First-principles data

formula & space group & case & theory & E$_{strain}$ [meV per atom] & average in-plane stress (σ$_{xx}$ + σ$_{yy}$)/2 (tensile > 0) [GPa] \\
\hline
orthorhombic intermetallic Sr$_3$Ca$_3$Au$_2$Hg$_2$ & Amm2, #38 & biaxially strained by +2% in the (001) plane & DFT-PBEsol & 4.410 & 1.116 \\